{"compound": "CsY2CuS4", "space_group": "Cmcm, No. 63", "method": "an optimally tuned hybrid (PBE-based, with a spin-orbit correction)", "min. direct gap minus E_g (optimally tuned hybrid DFT) [eV]": 0.04}
{"compound": "Mg2SnGeN4", "space_group": "Pc", "method": "an optimally tuned hybrid (PBE-based, with a spin-orbit correction)", "min. direct gap minus E_g (optimally tuned hybrid DFT) [eV]": 0.00}
{"compound": "zinc-blende InP", "space_group": "F-43m", "method": "an optimally tuned hybrid (PBE-based, with a spin-orbit correction)", "min. direct gap minus E_g (optimally tuned hybrid DFT) [eV]": 0.00}
{"compound": "Ba2SrZn2P4", "space_group": "C2/m, No. 12", "method": "an optimally tuned hybrid (PBE-based, with a spin-orbit correction)", "min. direct gap minus E_g (optimally tuned hybrid DFT) [eV]": 0.07}